Simulation summary

* C8H6BrN3O2 (P-1), -2.4% biaxial strain in the (001) plane: rVV10 (remark: doubtful) hole eff. mass (directional harmonic avg.) 2.853 mₑ
* ordered Sc₂Se₁.₅Te₁.₅ (#166), (0001)-plane biaxial strain: -1.5%: r2SCAN+D3(BJ) hole eff. mass (directional harmonic avg.) 0.316 mₑ, strain energy per atom 4.368 meV per atom, average in-plane normal stress (+ tensile, − compressive) -1.699 GPa
* calcium tin oxide (CaSnO₃) (#148): GLLB-SC (remark: doubtful) hole eff. mass (directional harmonic avg.) 2.714 mₑ
* Ag₂HfSeO₆ (#225), in the unit cell of Ag₂HfTeO₆: DFT-PBEsol hole eff. mass (directional harmonic avg.) 2.231 mₑ
* MgPb₄SSe₄ (#87), (001)-plane biaxial strain: +0.5%: DFT-r2SCAN hole eff. mass (directional harmonic avg.) 0.229 mₑ
* Ti3Si5C8 (P3m1): DFT-PBEsol hole eff. mass (directional harmonic avg.) 0.523 mₑ
* Hf₂Sn₃S₄Se₆ (#156): r2SCAN+rVV10 hole eff. mass (directional harmonic avg.) 0.296 mₑ
* Mg₂YSbO₆ (#146): DFT-PBEsol (remark: doubtful) hole eff. mass (directional harmonic avg.) 3.287 mₑ
* Bi2OS2 (P4/nmm), -2.25% biaxial strain in the (001) plane: rev-vdW-DF2 hole eff. mass (directional harmonic avg.) 0.186 mₑ, strain energy per atom 13.07 meV per atom, average in-plane normal stress (+ tensile, − compressive) -4.162 GPa
* orthophosphoric acid (H₃PO₄) (#8), at 1 GPa: rev-vdW-DF2 (remark: doubtful) hole eff. mass (directional harmonic avg.) 2.996 mₑ
* wolframite-type scandium orthotantalate, ε = +2.4% along [010], all other strain components zero: DFT-PBEsol (remark: doubtful) hole eff. mass (directional harmonic avg.) 3.533 mₑ
* C₁₆H₄₈Ge₄Al₂P₂ (#2): r2SCAN+D3(BJ) (remark: doubtful) hole eff. mass (directional harmonic avg.) 3.344 mₑ
* C₁₆H₆Cl₂N₄ (#14), at 1 GPa: DFT-r2SCAN (remark: doubtful: the cell may not be fully relaxed) hole eff. mass (directional harmonic avg.) 2.464 mₑ
* Sb₂SO₆ (#68), in the unit cell of Sb₂SeO₆: DFT-PBEsol (remark: doubtful) hole eff. mass (directional harmonic avg.) 1.553 mₑ
* Rb₂K₂CdBi₂ (#166): DFT (LDA) (remark: doubtful: the gap is so narrow that the bands may be inverted) hole eff. mass (directional harmonic avg.) 1.165 mₑ
* Ti₄PdPtNi₂Si₄ (#6), in the unit cell of Hf₄PdPtNi₂Si₄: AM05 hole eff. mass (directional harmonic avg.) 1.201 mₑ
* Cs₂PbTe₂ (#72), (001)-plane biaxial strain: +1.2%: DFT-PBEsol (remark: doubtful) hole eff. mass (directional harmonic avg.) 0.904 mₑ
* ordered Mg₀.₅Cd₀.₅Te (#160): DFT-PBEsol hole eff. mass (directional harmonic avg.) 0.259 mₑ
* TiMnRhGe (#216): BEEF-vdW (remark: doubtful: the gap is so narrow that the bands may be inverted) hole eff. mass (directional harmonic avg.) 0.241 mₑ
* C₅H₇Br₂N₅ (#62): r2SCAN+D3(BJ)+SOC (remark: doubtful) hole eff. mass (directional harmonic avg.) 2.403 mₑ
* C₆H₁₂N₃OP (#160), at 2 GPa: rVV10 hole eff. mass (directional harmonic avg.) 1.950 mₑ
* Y2S2Te (I4/mmm): DFT-r2SCAN hole eff. mass (directional harmonic avg.) 0.483 mₑ, median optical excitation energy 4.304 eV
* Cd₅BeS₃Se₃ (#156): DFT-PBEsol hole eff. mass (directional harmonic avg.) 0.297 mₑ
* KNiSbBr₂Cl₄ (#5): SCAN+rVV10 hole eff. mass (directional harmonic avg.) 3.302 mₑ, largest atomic spin magnetic moment 1.614 Bohr magnetons